low-cristobalite SiO2(101) (single-silanol coverage: 4.9 nm⁻²), band of the O-H stretch of hydrogen-bonded OH bonded to Hf and Si (one mode per cell) at the reacting site before the step O-HfI3* + H2O → O-HfI2(OH)* + HI (earlier: HfI4 binds at O-H and loses I as HI), computational cell 1.6 nm² in area | DFT (PBEsol) (remark: not checked against measurements) | out-of-plane IR intensity per cell 3.0 km/mol